{"formula": "heavily Te-doped GaAlAs2 (P-4m2) with 1.56% substitution on the As sublattice (3.4×10²⁰ cm⁻³)", "case": "ordered alloy host at its undoped r2SCAN lattice constants, with a periodic neutral impurity array", "xc": "r2SCAN meta-GGA", "remark": "not checked against measurements", "SOC-induced change in EF − E_CBM (undoped host, rigid-band approximation, same electron concentration) [eV]": -0.001}
{"formula": "amorphous gallium zinc oxide with an atomic Ga:Zn ratio of 1:5", "case": "O atom (bonded to 1 Ga and 3 Zn; 2.65 Å from the defect) at an O vacancy holding one H (charge +1; as H on metal; the missing O was bonded to 2 Ga and 1 Zn; nearest metals Ga at 1.9 Å, Ga at 2.0 Å, Zn at 2.6 Å, Zn at 3.0 Å and Zn at 3.4 Å)", "xc": "r2SCAN meta-GGA", "remark": "not checked against measurements; a learned potential made the glass; without the cell's charged background, about 0.2 eV higher per unit of positive charge; with the core hole its sign may differ", "O 1s BE shift (initial state only) vs. mean O BE of the defect-free film [eV]": 0.87, "O 1s BE shift (initial state only, same atom, defective minus pristine) [eV]": 0.31}
{"formula": "gas-phase ligand exchange Ir(acac)3 + AlH3 → IrH(acac)2 + AlH2(acac)", "case": "acac: acetylacetonate", "xc": "ωB97X-D3(BJ)", "reacting Ir-O bond length in reactant 1 [angstrom]": 2.01, "first-reactant Mayer bond order for the Ir–O bond that undergoes reaction": 1.12, "Hirshfeld atomic charge on iridium in reactant 1 [e]": 0.36, "r(Al-H) for the reacting bond of reactant 2 [angstrom]": 1.59, "Mayer bond index for the Al-H bond that reacts in the second reactant": 0.95, "q_Hirshfeld(Al) in reactant 2 [e]": 0.49}
{"formula": "reaction MoO2(acac)2* + H* → MoO2(acac)* + Hacac* on Mo(321) precovered with 7.8 H per nm²", "case": "1.67 nm² cell, Hacac: acetylacetone (enol), acac: acetylacetonate", "xc": "r2SCAN+rVV10//rev-vdW-DF2", "remark": "the same calculation in rev-vdW-DF2 missed its lab check on clean surfaces' barriers; the barrier may be far too high, as the path may not begin at the reactant's lowest pose; DFT didn't follow the whole path", "ΔE‡ from the separately adsorbed reactants [eV]": 1.84}
{"formula": "2H-MoS2", "case": "titanium on the molybdenum site, total magnetic moment 0 μB for q = 0 and 1 μB for q = -1", "xc": "DD-r2SCAN", "remark": "such values missed their lab check", "vertical optical emission energy, conduction band to defect, charge 0 before capture [eV]": 1.17, "optical ionization energy (vertical) for electron detrapping from charge -1 [eV]": 1.19, "Eem^vert (h⁺ capture, initial q = -1) [eV]": 0.18, "vertical optical ionization energy, hole to the valence band, initial charge state 0 [eV]": 0.19}
{"formula": "single Ir atom adsorbed at an A-type, square-microfaceted step of Os(0001)", "xc": "transition-state theory on RPBE with r2SCAN+rVV10's prefactor", "remark": "the same calculation in r2SCAN+rVV10 missed its lab check on barriers", "intralayer hop rate per path on the terrace, 25 °C [s⁻¹]": 0.96, "intralayer hop rate per path on the terrace, 100 °C [s⁻¹]": 310, "intralayer hop rate per path on the terrace, 250 °C [s⁻¹]": 230000, "intralayer hop rate per path on the terrace, 400 °C [s⁻¹]": 8.8e+06}
{"formula": "HfZrO4", "sg": "Pc", "case": "interstitial N, net spin 1 μB at charge 0 and 0 μB at charge -1", "xc": "r2SCAN + one-dimensional multiphonon theory with HSE06 coupling", "remark": "one vibration describes it poorly; the host also self-traps holes; from an extrapolated curve; other routes probably dominate; near or past the s-wave limit, so it only shows fast capture; depends on where the coupling is taken; such values missed their lab check badly, and real capture can be far faster", "σp (direct multiphonon, 300 K, q = -1) [cm²]": 9.9e-14}
{"formula": "Al2O3 on In0.5Ga0.5As(001) with As termination", "case": "As atom (bonded to 1 H at 1.53 Å, 2 Ga at 2.49 to 2.50 Å and 1 In at 2.66 Å; bonded to the added H; 9.7 Å into the In0.5Ga0.5As from the other interface) at interstitial H (charge +1; 9.0 Å into the In0.5Ga0.5As from the interface) in a stack", "xc": "PBEsol ΔSCF on HSE06 geometries", "remark": "atoms' shifts narrowly missed their lab check; one small model of the interface; the alloy is an ordered stand-in", "ΔEB(As 3d) with respect to the mean EB inside the In0.5Ga0.5As without the defect [eV]": 0.72, "ΔE_init(As 3d) relative to the mean binding energy inside defect-free In0.5Ga0.5As [eV]": 0.59, "final-state contribution to the As 3d binding-energy shift relative to the mean line inside defect-free In0.5Ga0.5As [eV]": 0.13}
{"formula": "ZrO2:(La,Mo) in the polar Pca2₁ phase, on 6.25% and 3.12% of cation sites respectively", "case": "unstressed, disorder represented by a single Zr29La2MoO64 quasirandom cell", "xc": "r2SCAN meta-GGA", "remark": "not checked against measurements", "calculated band-gap energy (counting any defect levels) [eV]": 2.34}
{"formula": "α-cristobalite SiO2(101) with 4.9 single silanols per nm²", "case": "surface O atom (bonded to Si, and to Si of the adsorbate; 0.3 Å below the adsorbate-free surface's top heavy atom) beside the adsorbed product of the step O-SiHMe(OEt)* + O3 → O-SiH(OEt)(OOOMe)* (earlier: SiHMe(OEt)2 binds at O-H and loses OEt as EtOH), coverage 0.61 per nm²", "xc": "PBEsol ΔSCF on r2SCAN+rVV10 geometries", "remark": "its lab check passed, but had no case like this; the product may have lower forms", "O 1s core-level binding energy (CLBE, from the surface's pre-adsorption vacuum level, aligned to one measured peak) [eV]": 537.97, "O 1s binding energy shift relative to the substrate peak [eV]": 0.03}
{"formula": "non-crystalline In–Ga–Zn oxide with [In]:[Ga]:[Zn] = 2:1:2", "case": "O atom (bonded to 2 Ga and 2 Zn; 3.31 Å from the defect) at an O vacancy holding two H (charge +2; as one H on metal and a hydroxyl; the missing O was bonded to 2 In and 1 Zn; nearest metals In at 1.8 Å, Zn at 2.5 Å, Zn at 2.7 Å, In at 2.8 Å and Zn at 3.2 Å)", "xc": "HSE06 on r2SCAN geometries", "remark": "such values missed their lab check; a learned potential made the glass; the structure isn't a minimum in HSE06; includes a lasting rearrangement of the glass", "C_Q(¹⁷O) [MHz]": 1.79}
{"formula": "4H-SiC", "case": "carbon self-interstitial complexed with titanium on the silicon site, 4H polytype, charge -2, on the Si site with 4 C at 1.88 to 1.89 Å and the C site with 4 Si at 1.88 to 1.90 Å, atom: Ti with 5 C at 1.96 to 2.07 Å, part of the defect", "xc": "PBEsol ΔSCF on r2SCAN geometries", "remark": "such values missed their lab check, which had only other elements", "Ti 2p core-level shift with respect to Ti_Si in the 0 charge state [eV]": -1.86}
{"formula": "zinc blende ZnS with Cd on 16.7% of the cation sites", "case": "stress-free, one quasi-random Zn40Cd8S48 cell", "xc": "r2SCAN+rVV10", "Q_Bader(Zn), mean [e]": 0.97, "Q_Bader(Cd), mean [e]": 0.92, "Q_Bader(S), mean [e]": -0.96}
{"formula": "zircon-type ZrSiO4", "case": "hydrogen at an interstitial site, charge -1, C2h symmetry, atom: the defect's H, with 2 Si as neighbours", "xc": "r2SCAN meta-GGA", "bond angle θ(Si-H-Si) [degrees]": 180}
{"formula": "amorphous gallium zinc oxide with an atomic Ga:Zn ratio of 5:1", "case": "O atom (bonded to 3 Ga at 1.84 to 1.92 Å), defect-free, melt-quenched sample 6", "xc": "LAK on r2SCAN geometries", "remark": "such values missed their lab check; a learned potential made the glass", "C_Q(¹⁷O) [MHz]": 6.34}
{"formula": "Mg diffusion in bulk fcc Al", "xc": "DFT (PBEsol)", "remark": "the same calculation in r2SCAN missed its lab check", "migration barrier of the Mg_Al–V_Al complex [eV]": 0.58}